Calculated properties

At the r²SCAN level, the (010) surface of M-NdTaO4 (against: SiC) (remark: 4f levels left out) shows a semilocal ionization energy of 7.41 eV and an electron affinity χ from a semilocal functional of 2.82 eV.